crystal	space group	case	method	remark	result
MgFe₂Pd₉	P4/mmm	ruthenium replacing iron, 1 out of 8	r2SCAN	doubtful	net μ_spin per cell 35 Bohr magnetons
Ag2SbF8	C2/m	(001) surface, 8.8 Å film	PBEsol	-	ionization energy 7.20 eV
calcium titanate-type MgAl₂O₄	-	zinc replacing magnesium, 1 out of 6	MS-PBEl	doubtful: it includes the strain energy of another functional's geometry	substitution energy E_sub 3.18 eV
BiSb₂GaTe₆	P1	-	HSE06	-	theoretical lowest direct bandgap 1.003 eV